r2SCAN gives Mg8Ir2Sn (space group Immm, No. 71) a resistivity times mean free path along worst axis of 35.1 ×10⁻¹⁶ Ω m².
r²SCAN+rVV10 predicts that SrAcGaS4 (space group P21/m, No. 11) has a mean Bader basin volume (Sr) of 19.4 Å³, a mean Bader basin volume (Ga) of 11.6 Å³, a mean Bader basin volume (Ac) of 23.9 Å³ and a mean Bader basin volume (S) of 30.3 Å³.
r²SCAN+rVV10 predicts that Ba3Al2Sb4 (space group Pnma, No. 62) has a hole mass (along a) of 0.47 m_e, a hole mass (along c) of 0.69 m_e and a hole mass (along b) of 1.2 m_e.
r²SCAN+rVV10 predicts that K3AsBr6 (space group P21/c, No. 14) has a formation energy of -1.37 eV per atom.